crystal & system & functional & remark & result \\
\hline
reaction Ir(acac)3(g) + 3/2 SiH4(g) → Ir(s) + 3/2 SiH3OC(CH3)(CHC(CH3)(O))(g) + 3/2 Hacac(g) & Hacac: acetylacetone (enol), acac: acetylacetonate & ωB97M-V with measured sublimation enthalpies & this method missed its lab check & 298 K reaction enthalpy -1.50 eV \\
m-hafnium oxide & silicon incorporated on the hafnium sublattice adjacent to nitrogen incorporated on the oxygen sublattice, charge -1, at a 4-fold site of O, C1 symmetry, atom: the defect's N, with 1 Si, 3 Hf and 4 O as neighbours & r2SCAN & - & Einstein frequency along the stiffest axis (all other atoms fixed) 716 cm⁻¹; Einstein wavenumber along the intermediate principal axis (all other atoms fixed) 542 cm⁻¹; lowest principal Einstein frequency of the atom with the rest of the lattice held fixed 500 cm⁻¹ \\